Calculated properties

Within r2SCAN+rVV10, a surface In atom (bonded to 3 O, and to O of the adsorbate; 1.5 Å below the adsorbate-free surface's top heavy atom) beside reacted H2O (split into OH (on Ga and In) and H (on O)) on bare a-InGaZnO4 (coverage 0.86 per nm²) (remark: one small patch, and a learned potential made the glass; other products may be lower) is found to have a d_min(In–O) of 1.97 Å, an In-O bond length (max) of 2.24 Å and a surface–adsorbate In–O bond length of 2.14 Å. A surface In atom (bonded to 4 O, and to Cl of the adsorbate; 0.8 Å below the adsorbate-free surface's top heavy atom) beside the adsorbed product of the step HfCl4 → HfCl3* + Cl* on bare (111) slab of bixbyite-phase In2O3 (coverage 0.56 per nm²) was studied in r2SCAN+rVV10 (remark: the product may have lower forms), where its d_min(In–O) equals 2.10 Å, its In-O bond length (max) equals 2.17 Å and its surface–adsorbate In–Cl bond length equals 2.57 Å.